Computed values

Crystal  Space group  Case  Method  Result
Li3In3Bi2  R-3m  (10-14) surface  r2SCAN meta-GGA  surface formation energy 0.44 J/m^2
monoclinic Sc2S3  No. 15  -  r²SCAN+rVV10  volume per atom 21.0 Å^3/atom